Calculations on a single B atom inserted into amorphous TiSi (in one cell, at the most stable site, with nearby atoms Si 2.11, Si 2.15, Si 2.19, Ti 2.30, Ti 2.32, Si 2.37, Ti 2.39, Ti 2.47, Ti 2.77 Å away) with r2SCAN (remark: a learned potential made the glass) yield a boron vibrational wavenumber in the fixed host (lowest of three modes) of 376 cm-1, a partial-Hessian vibrational frequency (only the B atom displaced, middle of three modes) of 463 cm-1 and a ν_max of the three B modes (host fixed) of 605 cm-1. With rev-vdW-DF2, we obtain for the transition state for diffusion of B into the Si/Ti-terminated C54-TiSi2(131) surface (axes a < b < c, 1.4 B atoms/nm², between its most stable site up to 2.15 Å deep and that 2.15 to 4.3 Å deep) (remark: the saddle leads to a state with a displaced host atom) a lower of the two B vibrational frequencies perpendicular to the path (host atoms fixed) of 492 cm-1 and a B local vibrational mode (LVM) frequency, higher of two normal to the migration path, host frozen of 551 cm-1. With rev-vdW-DF2, we obtain for subsurface interstitial B under the TiN(100) surface (1.4 B atoms/nm², most stable site up to 2.15 Å deep) a ν_min(B) (lowest of 3 modes, fixed host) of 635 cm-1, an intermediate frequency among the three frozen-host vibrational modes of the boron atom of 712 cm-1 and a B local vibrational mode (LVM) frequency, highest of three, host frozen of 807 cm-1. With r2SCAN, we obtain for a single B atom inserted into amorphous Ti60Ni40 (in one cell, at the most stable site, with nearby atoms Ni 2.17, Ti 2.33, Ti 2.34, Ti 2.38, Ti 2.43, Ti 2.43, Ti 2.43, Ti 2.47, Ti 2.97 Å away) (remark: a most stable site has a host atom moved to another place, and a lower one may have been missed; a learned potential made the glass) a boron vibrational wavenumber in the fixed host (lowest of three modes) of 354 cm-1, a partial-Hessian vibrational frequency (only the B atom displaced, middle of three modes) of 479 cm-1 and a ν_max of the three B modes (host fixed) of 507 cm-1.